DFT results

| Crystal | Symmetry | Case | Theory | Remark | Result |
|---|---|---|---|---|---|
| CaCuZnAl | R3m | (11-20) face, 8.5 Å thick layer | MS-PBEl | doubtful: it includes the strain energy of another functional's geometry | surface formation energy 1.05 J m-2 |
| HfTiSnSe2S4 | Cm | - | rev-vdW-DF2 | doubtful: the gap is so narrow that the bands may be inverted | hole conductivity effective mass (directional harmonic mean) 0.449 m₀ |
| Ni2HfGe2 | P4/nmm | (100) face, 3.8 Å thick layer | r2SCAN+rVV10 | - | mean density of states in a window of roughly ±0.2 eV centred on EF 0.619 states/eV per atom |
| TiNb2Si6 | C222 | - | DFT-r2SCAN | - | V/N 14.4 Å3/atom |
| Ba2Ti6O13 | C2/m | - | SOGGA11 | - | mean density of states in a window of roughly ±0.4 eV centred on EF 0.328 states/eV per atom |
| Y2Sc4Ge3O2 | I4/mmm | neutral vacancy on the yttrium sublattice, relative to the pure elements, supercell of 33 atoms | DFT-PBEsol | - | defect formation enthalpy ΔHf 3.52 eV |
| Sr2Ga2Ge | C2/m | neutral vacancy on the germanium sublattice, calculated in a cell of 30 atoms | DFT-r2SCAN | - | mean outward relaxation of the nearest neighbours around the defect -0.048 Å; largest host-atom relaxation distance 0.177 Å |
| InGaAl2O6 | C2/c | (001) face, 5.2 Å thick layer | HSE12s+SOC | - | electron affinity χ 4.62 eV |
| TiNb4Ge3 | I4/mcm | (101) face, 11.2 Å thick layer | DFT-PBEsol | - | E_vac − EF 4.13 eV |
| Ti4NiZn | P4/mmm | - | PET-OMat-S (machine-learned potential) | - | bulk modulus K 117 GPa |
| ordered Mg0.5Hg0.5S | Pmc21 | neutral vacancy on the magnesium sublattice, relative to the pure elements, supercell of 32 atoms | MACE-MPA-0 (machine-learned potential) | - | defect formation enthalpy ΔHf 4.70 eV |
| Mn2Ge | - | (10-10) surface slab, about 14 Å thick, with iron in place of the outermost manganese | DFT-PBEsol | - | net magnetization 1.47 μB/atom |